Simulation summary

[r2SCAN] Zn4SeS3 (space group P-43m), Nb on Zn's site, an ordered alloy (remark: the spin is unsure): local moment on the Nb atom (charge 0, in its PAW sphere) = 1.87 μB